First-principles data

| compound | space group | method | result |
|---|---|---|---|
| Tl2Sc2TeS6 | C2/m | r2SCAN+rVV10 | Bader partial charge averaged over Tl sites 0.65 e; Bader partial charge averaged over Sc sites 1.87 e; Bader partial charge averaged over Te sites 1.32 e; Bader partial charge averaged over S sites -1.06 e |
| Mg5Au | P-62m | r2SCAN | Bader partial charge averaged over Mg sites 1.30 e; Bader partial charge averaged over Au sites -4.10 e |
| KGe2Te4 | #8 | r2SCAN+rVV10 | Bader partial charge averaged over K sites 0.81 e; Bader partial charge averaged over Ge sites 0.43 e; Bader partial charge averaged over Te sites -0.42 e |
| LaPt2CuGa | #119 | r2SCAN | Bader partial charge averaged over La sites 1.70 e; Bader partial charge averaged over Pt sites -1.19 e; Bader partial charge averaged over Cu sites 0.15 e; Bader partial charge averaged over Ga sites 0.54 e |
| YNi6Ga4 | #187 | r2SCAN | Bader partial charge averaged over Y sites 1.75 e; Bader partial charge averaged over Ni sites -0.32 e; Bader partial charge averaged over Ga sites 0.05 e |
| CeBr2F | #160 | r2SCAN+rVV10 | Bader partial charge averaged over Ce sites 2.13 e; Bader partial charge averaged over Br sites -0.66 e; Bader partial charge averaged over F sites -0.81 e |
| Sr2MnIr4Ge3 | #115 | r2SCAN | Bader partial charge averaged over Sr sites 1.40 e; Bader partial charge averaged over Mn sites 0.77 e; Bader partial charge averaged over Ir sites -1.09 e; Bader partial charge averaged over Ge sites 0.27 e |
| C12H10N4O6 | #15 | r2SCAN+rVV10 | Bader partial charge averaged over C sites 0.21 e; Bader partial charge averaged over H sites 0.10 e; Bader partial charge averaged over O sites -0.52 e; Bader partial charge averaged over N sites -0.11 e |
| GdLuS3 | #63 | r2SCAN | Bader partial charge averaged over Gd sites 1.95 e; Bader partial charge averaged over Lu sites 1.98 e; Bader partial charge averaged over S sites -1.31 e |
| Li8Mn2Pa2O11 | #1 | r2SCAN+U | Bader partial charge averaged over Li sites 0.89 e; Bader partial charge averaged over Mn sites 1.49 e; Bader partial charge averaged over Pa sites 2.85 e; Bader partial charge averaged over O sites -1.44 e |
| CaY4Bi5 | #71 | r2SCAN+rVV10 | Bader partial charge averaged over Ca sites 1.39 e; Bader partial charge averaged over Y sites 1.70 e; Bader partial charge averaged over Bi sites -1.64 e |
| Ba2MgNbO6 | #225 | r2SCAN | Bader partial charge averaged over Ba sites 1.59 e; Bader partial charge averaged over Mg sites 1.76 e; Bader partial charge averaged over Nb sites 2.82 e; Bader partial charge averaged over O sites -1.29 e |
| Ca2LaNi4Ga2 | C2/m | r2SCAN | Bader partial charge averaged over Ca sites 1.30 e; Bader partial charge averaged over La sites 1.37 e; Bader partial charge averaged over Ni sites -0.80 e; Bader partial charge averaged over Ga sites -0.39 e |
| LaY2 | #12 | r2SCAN | Bader partial charge averaged over La sites -0.01 e; Bader partial charge averaged over Y sites 0.11 e |
| RbGdCuSe3 | #63 | r2SCAN+rVV10 | Bader partial charge averaged over Rb sites 0.81 e; Bader partial charge averaged over Gd sites 1.82 e; Bader partial charge averaged over Cu sites 0.42 e; Bader partial charge averaged over Se sites -1.02 e |
| Sr2CaMoO6 | #12 | r2SCAN | Bader partial charge averaged over Sr sites 1.64 e; Bader partial charge averaged over Ca sites 1.56 e; Bader partial charge averaged over Mo sites 2.89 e; Bader partial charge averaged over O sites -1.29 e |